Pt in Fm-3m, free-standing 1.13 nm thick (111) film, 5 atomic layers, with 7.5 F atoms/nm² adsorbed in an ordered layer on the top face / GGA-PBEsol (remark: not checked against measurements) / adsorption energy per F atom relative to ½ F2 (negative = bound, no ZPE): -1.88 eV
Os in P63/mmc, free-standing 1.08 nm thick (0001) film, 5 atomic layers, with 7.7 F atoms/nm² adsorbed in an ordered layer on the top face / PBEsol on rescaled r²SCAN geometries (remark: not checked against measurements) / adsorption energy per F atom relative to ½ F2 (negative = bound, no ZPE): -2.91 eV